Simulation summary

Task: estimate the r2SCAN with the RPA's correction result for ZrNi2Si2 [I4/mmm].
Answer: average E_f of a set of vacancies after RPA correction 1.68 eV

Task: estimate the r2SCAN with the RPA's correction result for ScPt5Si [P4/mmm].
Answer: average E_f of a set of vacancies after RPA correction 1.94 eV

Task: estimate the r2SCAN with the RPA's correction result for MoPt2 [Immm].
Answer: average E_f of a set of vacancies after RPA correction 2.27 eV

Q: What does r2SCAN with the RPA's correction give for LaHf2Ir2 [I4/mmm]?
A: The average E_f of a set of vacancies after RPA correction is 3.12 eV.